Simulation summary

r²SCAN+rVV10 predicts that a free-standing (111) film of 5 cation layers cut from monoclinic (P21/c) Hf0.5Zr0.5O2 (Hf and Zr in alternate planes, with 1 × (O replaced by 2 F) on each face per 49 Å² cell) (remark: not checked against measurements) has a mean Bader charge of the cations in cation layer 1 from the higher-vacuum-level face of 2.67 e, a mean Bader charge of the cations in cation layer 2 from the higher-vacuum-level face of 2.66 e, a mean Bader charge of the cations in cation layer 3 from the higher-vacuum-level face of 2.66 e, a mean Bader charge of the cations in cation layer 4 from the higher-vacuum-level face of 2.66 e and a mean Bader charge of the cations in cation layer 5 from the higher-vacuum-level face of 2.67 e.
r²SCAN+rVV10 predicts that a freestanding (110)-oriented tetragonal ZrO2 (P42/nmc) thin film with a thickness of 6 cation layers (both surfaces with 1 × (2 Cl in place of one O) per 26 Å² cell each, indexed to a 3.6 Å × 3.6 Å × 5.2 Å cell) (remark: not checked against measurements; it may have no barrier to the lower form; only metastable) has a mean Bader charge of the cations in cation layer 1 from the higher-vacuum-level face of 2.57 e, a mean Bader charge of the cations in cation layer 2 from the higher-vacuum-level face of 2.68 e, a mean Bader charge of the cations in cation layer 3 from the higher-vacuum-level face of 2.69 e, a mean Bader charge of the cations in cation layer 4 from the higher-vacuum-level face of 2.69 e, a mean Bader charge of the cations in cation layer 5 from the higher-vacuum-level face of 2.68 e and a mean Bader charge of the cations in cation layer 6 from the higher-vacuum-level face of 2.57 e.
r²SCAN+rVV10 gives an unsupported orthorhombic TiO2(100) film (α-PbO2 type, Pbcn, 8 cation layers) (hkl relative to a 4.5 Å × 5.5 Å × 4.9 Å cell, unpassivated) (remark: not checked against measurements) a mean cation q_Bader (cation layer 1 from the surface, two-face average) of 2.24 e, a mean cation q_Bader (cation layer 2 from the surface, two-face average) of 2.35 e, a mean cation q_Bader (cation layer 3 from the surface, two-face average) of 2.35 e and a mean cation q_Bader (cation layer 4 from the surface, two-face average) of 2.35 e.
r²SCAN+rVV10 gives an isolated slab of 6 cation layers cleaved from bulk rutile GeO2 (P42/mnm) along the (001) plane (without adsorbed species) (remark: not checked against measurements) a mean cation q_Bader (cation layer 1 from the surface, two-face average) of 2.39 e, a mean cation q_Bader (cation layer 2 from the surface, two-face average) of 2.53 e and a mean cation q_Bader (cation layer 3 from the surface, two-face average) of 2.57 e.
r²SCAN+rVV10 predicts that a substrate-free HfO2 film 6 cation layers thick, cut parallel to the (001) plane of the monoclinic P21/c crystal (adsorbate density 3 H2O/26 Å² on each face) (remark: not checked against measurements) has a mean cation q_Bader (cation layer 1 from the surface, two-face average) of 2.66 e, a mean cation q_Bader (cation layer 2 from the surface, two-face average) of 2.65 e and a mean cation q_Bader (cation layer 3 from the surface, two-face average) of 2.65 e.
r²SCAN+rVV10 gives a free-standing rock-salt (Fm-3m) MgO(100) slab with 8 cation layers ((2×2) cell, 5 H2O(ads)/35 Å² on each side) (remark: not checked against measurements) a mean cation q_Bader (cation layer 1 from the surface, two-face average) of 1.68 e, a mean cation q_Bader (cation layer 2 from the surface, two-face average) of 1.67 e, a mean cation q_Bader (cation layer 3 from the surface, two-face average) of 1.67 e and a mean cation q_Bader (cation layer 4 from the surface, two-face average) of 1.67 e.
r²SCAN+rVV10 predicts that a freestanding 4-cation-layer (001) slab cleaved from bulk C2/m β-Ga2O3 (hkl relative to a 12.2 Å × 3.0 Å × 5.8 Å cell, unpassivated) (remark: not checked against measurements; it may have no barrier to the lower form; only metastable) has a mean Bader charge of the cations in cation layer 1 from the higher-vacuum-level face of 1.89 e, a mean Bader charge of the cations in cation layer 2 from the higher-vacuum-level face of 1.95 e, a mean Bader charge of the cations in cation layer 3 from the higher-vacuum-level face of 1.95 e and a mean Bader charge of the cations in cation layer 4 from the higher-vacuum-level face of 1.88 e.
r²SCAN+rVV10 predicts that a free-standing θ-Al2O3(001) slab (C2/m) with 6 cation layers (indexed on a 11.8 × 2.9 × 5.6 Å cell, 2×1 cell, with 1 × (O added as a peroxide) on each face per 34 Å² cell) (remark: not checked against measurements) has a mean cation q_Bader (cation layer 1 from the surface, two-face average) of 2.50 e, a mean cation q_Bader (cation layer 2 from the surface, two-face average) of 2.50 e and a mean cation q_Bader (cation layer 3 from the surface, two-face average) of 2.50 e.
r²SCAN+rVV10 gives an unsupported w-GaN(10-10) film (P6_3mc, 6 cation layers) ((2×1) cell, 5 H2O(ads)/33 Å² on each side) (remark: not checked against measurements) a mean cation q_Bader (cation layer 1 from the surface, two-face average) of 1.72 e, a mean cation q_Bader (cation layer 2 from the surface, two-face average) of 1.62 e and a mean cation q_Bader (cation layer 3 from the surface, two-face average) of 1.62 e.
r²SCAN+rVV10 predicts that a free-standing fluorite (Fm-3m) CeO2(110) slab with 8 cation layers (O → 2 F substitution, 2 per 42 Å² on each side) (remark: not checked against measurements) has a mean cation q_Bader (cation layer 1 from the surface, two-face average) of 2.46 e, a mean cation q_Bader (cation layer 2 from the surface, two-face average) of 2.40 e, a mean cation q_Bader (cation layer 3 from the surface, two-face average) of 2.38 e and a mean cation q_Bader (cation layer 4 from the surface, two-face average) of 2.38 e.
r²SCAN+rVV10 gives a free-standing (10-10) film of 4 cation layers cut from hexagonal (P-3m1) La2O3 (hkl relative to a 3.9 Å × 3.9 Å × 6.1 Å cell, unpassivated) (remark: not checked against measurements; it may have no barrier to the lower form; only metastable) a mean Bader charge of the cations in cation layer 1 from the higher-vacuum-level face of 2.05 e, a mean Bader charge of the cations in cation layer 2 from the higher-vacuum-level face of 2.08 e, a mean Bader charge of the cations in cation layer 3 from the higher-vacuum-level face of 2.08 e and a mean Bader charge of the cations in cation layer 4 from the higher-vacuum-level face of 2.05 e.